DFT results

## amorphous SiO2 with 4.1 OH/nm², reaction [C6H4N3]* + HfCp(NMe2)3 → NMe2* + [C6H4N3]Hf(C5H5)(NMe2)2 (HfCp(NMe2)3 = (cyclopentadienyl)tris(dimethylamido)hafnium) at a full inhibitor layer of benzotriazole (bound by benzotriazole + OH* → C6H4N3* + H2O; 2.1 per nm²), less one molecule per cell,, cell footprint 1.45 nm²
optB88-vdW//r2SCAN+rVV10 results
remark: not checked against measurements; an unconfirmed saddle; one patch of a glass that a learned potential made; the reference layer relaxed to a lower form; the slab has a lower form
transition-state energy relative to the separated reactants: -0.41 eV
reaction barrier from the adsorbed state: 0.85 eV

## a-InGaZnO4 at a low density of 5.53 g/cm³, interstitial H (charge 0; as H on metal; nearest metals In at 2.1 Å, In at 2.7 Å, In at 2.8 Å, Zn at 3.0 Å and In at 3.4 Å)
DFT (r2SCAN) results
remark: not checked against measurements; a learned potential made the glass; this form is never the stable one in HSE06
square root of the second central moment of the full EPR spectrum due to In, Ga and H hyperfine interactions: 34.1 mT
standard deviation of the full EPR spectrum due to In, Ga and H hyperfine splittings excluding the largest-contributing nucleus: 21.4 mT
normalized participation ratio of the spin density (~170-atom cell): 0.018